Computed values

crystal  space group  system  functional  remark  E_vac − E_CBM [eV]
PtS2  P-3m1  sheet, 2 layers  DFT-LDA  -  4.72
CdHg2S3  P3m1  (11-20) surface, 8.3 Å thick film  TPSS  -  4.52
ScGaN2  P3m1  (11-20) surface, 6.8 Å thick film  HSE  -  2.13
InGaSe2  Cm  sheet, 2 layers  vdW-DF2  doubtful  4.62